Calculated properties

ZrNi3Ge2 [P63/mmc], Hf(Zr) defect, substituted fraction x = 1/6 by DFT (r2SCAN) → energy of substitution 0.34 eV
NbMoS2Se2 [P-6m2] by vdW-DF-C09 → electronic density of states near the Fermi level (within about 0.4 eV) 0.469 states/eV per atom
ordered CaMg0.25Zn0.75 [I4/mmm] by DFT-PBEsol → cell volume per atom 25.0 Å3/atom
TaMoTe4 [Pmn21] by DFT (LDA) → electronic density of states near the Fermi level (within about 0.4 eV) 0.426 states/eV per atom
Sr2Pt4AlSi3 [C222], Ba(Sr) defect, substituted fraction x = 1/6 by DFT-PBEsol → unit-cell edge length a 6.040 Å, unit-cell edge length b 6.038 Å, cell parameter along the c axis 10.10 Å, mean dopant-site bond length (CN = 16) 3.309 Å, ΔV_atom/V_atom 1.019 %
Hf3TiS5Se3 [Cm] by HSE06+D3(BJ) → calculated smallest direct gap 1.232 eV, harmonic mean of the directional hole effective masses 0.332 m_0
Sr7Bi3O2 [I4/mmm], Ba(Sr) defect (site 3 of 3), substituted fraction x = 1/14 by HSE12 → electronic density of states near the Fermi level (within about 0.4 eV) 0.347 states/eV per atom
CrWN2 [Cm], Mo(W) defect, substituted fraction x = 1/8 by hybrid DFT (HSE06) → electronic density of states near the Fermi level (within about 0.4 eV) 0.202 states/eV per atom, spin polarization P close to the Fermi level 9.12 %, M_tot per cell 0.182 Bohr magnetons, maximum atom-resolved spin moment 2.952 Bohr magnetons